Computed values

Compound	System	Theory	Remark	Result
the aqueous cleavage of the Ge-O bond of Ge(OH)3-OGe(OH)3 (a cluster model of GeO2) by acid hydrolysis with H3O⁺	4 further explicit waters, etchant at 1 mol/L, associative path	r2SCAN-D4/SMD//B3LYP-D4	this method missed its lab check; in ωB97M-V/SMD it lies below a neighboring minimum, so is no barrier from that side; probably too high, as the hydronium must stay beside the bond	relative Gibbs energy of TS2 (hydrogen transfer, 25 °C, separated reactants as zero) 25.4 kJ/mol; relative Gibbs energy of the third transition state (hydrogen transfer, 25 °C, separated reactants = 0) 24.0 kJ/mol
the aqueous oxidation of the Si-H bond of SiH(SiH3)F-H (a cluster model of silicon) by HO2⁻	3 further explicit waters, etchant at 1 mol/L, multistep oxidation	ωB97M-V/SMD//B3LYP-D4	this method missed its lab check; probably too high, as this functional overestimates saddles with a long O-O bond	second transition-state free energy at 25 °C for oxygen–hydrogen bond formation with hydrogen transfer and cleavage of the Si–H and O–O bonds, referenced to infinitely separated reactants 38.9 kJ/mol
aqueous cleavage of the Si-N bond of Si(OSiH3)3-NHSiH3 (a cluster model of silicon oxynitride) by HO2⁻ (keeping its O-O bond)	3 additional explicit water molecules, 1 M etchant, associative mechanism	PBE0-D3(BJ)/SMD//B3LYP-D4	this method missed its lab check; in ωB97M-V/SMD it lies below a neighboring minimum, so is no barrier from that side	relative Gibbs energy of TS2 (hydrogen transfer, 25 °C, separated reactants as zero) 26.4 kJ/mol; Gibbs free energy of TS3 (Si-N bond cleavage) relative to the separated reactants at 25 °C 37.9 kJ/mol
the aqueous cleavage of the Ga-Sb bond of GaCl2(H2O)-SbH2 (a cluster model of GaSb) by water	3 further explicit waters, in pure water, hydrolysis	PBE0-D3(BJ)/SMD//B3LYP-D4	this method missed its lab check; no saddle was found, so a constrained structure stands in for it; includes the metal's uptake of water; the metal may hold too few waters	G(TS2) − G(separated reactants) for the Ga–Sb bond-breaking step at 25 °C 75.0 kJ/mol
aqueous oxidation of the Ge-Ge bond of Ge(OGeH3)(GeH3)2-GeH3 (a cluster model of germanium under its native oxide) by peracetic acid	reactants plus 3 explicit H2O, etchant conc. 1 M, multistep oxidative route	ωB97M-V/C-PCM//B3LYP-D4	this method missed its lab check; probably too high, as this functional overestimates saddles with a long O-O bond	ΔG(TS2) vs. separated reactants (Ge–O formation, Ge–Ge and O–O scission, H transfer, 25 °C) 117.6 kJ/mol
cleavage of Si-O in Si(OH)₃-OC(O)CH₃ (cluster model for deposited SiO₂) by H₃PO₄, in water	3 additional explicit water molecules, 1 M etchant, associative mechanism	LC-ωPBE-D3(BJ)/SMD//B3LYP-D4	this method missed its lab check; in ωB97M-V/SMD it lies below a neighboring minimum, so is no barrier from that side	relative Gibbs energy of TS2 at 25 °C (Si-O cleavage and 2 H transfers, separated reactants set to zero) 19.8 kJ/mol
wet-etch step cleaving the Ge-H bond of GeH₂(SiH₃)-H (SiGe cluster model) with OH⁻ and N(CH₃)₄⁺ in water	direct reaction with 1 M pre-associated etchant without forming an adduct, 3 extra explicit solvent waters	ωB97M-V/C-PCM//B3LYP-D4	this method missed its lab check; in ωB97M-V/SMD it lies below a neighboring minimum, so is no barrier from that side	relative Gibbs energy of TS2 (hydrogen transfer, 25 °C, separated reactants as zero) 95.6 kJ/mol
the aqueous cleavage of the Ge-Ge bond of Ge(GeH3)(OH)2-GeH3 (a cluster model of germanium) by HF2⁻	no further explicit waters, etchant at 1 mol/L, associative path	PBE0-D3(BJ)/SMD//B3LYP-D4	this method missed its lab check; the vibrations don't confirm a saddle; with so few waters the separated reactants lie too high, so the etchant seems too reactive	ΔG(TS2, Ge–Ge cleavage) vs. separated reactants at 25 °C 103.3 kJ/mol